First-principles data

tetragonal HfO8Si2Sn (#119)
functional: DFT (PBE)
remark: doubtful: it includes the strain energy of another functional's geometry
enthalpy of formation: -2.6 eV/atom

monoclinic As6GaIn5 (#8)
functional: SevenNet-l3i5+D3(BJ) (machine-learned potential)
enthalpy of formation: -0.2 eV/atom

orthorhombic MgO3Sn2 (#67), freestanding sheet, layer count 1
functional: SevenNet-0 (machine-learned potential)
remark: doubtful: it includes the strain energy of another functional's geometry
enthalpy of formation: -1.6 eV/atom

trigonal BiGeSb3Te7 (#156)
functional: rev-vdW-DF2
enthalpy of formation: -0.1 eV/atom

ZrVCo2Si2 (Pmn21)
functional: DFT (r2SCAN)
remark: doubtful: it includes the strain energy of another functional's geometry
enthalpy of formation: -0.6 eV/atom

pyrite-type platinum dibismuthide
functional: PET-OMat-S (machine-learned potential)
enthalpy of formation: -0.2 eV/atom

trigonal HfS5Se5Sn3Zr (#156)
functional: PBE+D3(BJ)
enthalpy of formation: -0.9 eV/atom

Zr2MoW3N6 (Cm)
functional: DFT (PBEsol)
enthalpy of formation: -0.9 eV/atom

rhombohedral Cd4HgSSe4 (#160)
functional: PET-OMat-S (machine-learned potential)
enthalpy of formation: -0.5 eV/atom

ThRh2 (P63/mmc)
functional: DFT (PBEsol)
enthalpy of formation: -0.8 eV/atom

Hf2S4Se3TeZr2, freestanding sheet
functional: DFT (PBEsol)
remark: doubtful: it includes the strain energy of another functional's geometry
enthalpy of formation: -1.4 eV/atom

tetragonal O6RuSr2Zr (#87)
functional: LAK
remark: doubtful: it includes the strain energy of another functional's geometry
enthalpy of formation: -2.9 eV/atom

monoclinic Se6SnTiZr (#8), freestanding sheet, layer count 1
functional: PBE+D3(BJ)
enthalpy of formation: -0.8 eV/atom

orthorhombic Al4As5Ga (#44)
functional: DFT (PBEsol)
remark: doubtful: it includes the strain energy of another functional's geometry
enthalpy of formation: -0.4 eV/atom

cubic BiK2NbO6 (#225)
functional: DFT (r2SCAN)
enthalpy of formation: -2.0 eV/atom

orthorhombic Hg3In (#59)
functional: PET-OMAD-S (machine-learned potential)
enthalpy of formation: 0.0 eV/atom

rhombohedral Ge2N4Si (#160)
functional: PET-OMat-S (machine-learned potential)
enthalpy of formation: -0.3 eV/atom

B2 AuLu
functional: DFT (PBE)
enthalpy of formation: -0.9 eV/atom

monoclinic Co5Ni (#10)
functional: DFT (PBEsol)
enthalpy of formation: 0.0 eV/atom

rhombohedral AlInO3 (#161)
functional: RPBE
remark: doubtful: it includes the strain energy of another functional's geometry
enthalpy of formation: -2.0 eV/atom

monoclinic AsGa3In3Sb5 (#8)
functional: DFT (PBEsol)
remark: doubtful: it includes the strain energy of another functional's geometry
enthalpy of formation: -0.1 eV/atom

cubic HgLu2S4 (#227)
functional: DFT (PBEsol)
enthalpy of formation: -1.6 eV/atom

monoclinic tantalum pentoxide (#12)
functional: DFT (LDA)
enthalpy of formation: -3.2 eV/atom
experiment: Ta2O5 (β, orthorhombic): formation enthalpy -2047.3 kJ/mol

tetragonal B4CoFeMo4 (#83)
functional: LAK
remark: doubtful: it includes the strain energy of another functional's geometry
enthalpy of formation: -0.3 eV/atom